gaseous Ta(iPr)F3 (name: trifluoro(isopropyl)tantalum) was studied in ωB97M-V//ωB97X-D3(BJ) (remark: not checked against measurements), where its adiabatic ionization potential with rearrangement of the cation equals 6.68 eV.
gaseous ZnBrI (name: bromoiodozinc) was studied in r²SCAN-D4//ωB97X-D3(BJ) (remark: not checked against measurements), where its IE_ad equals 9.65 eV and its adiabatic EA equals 1.38 eV.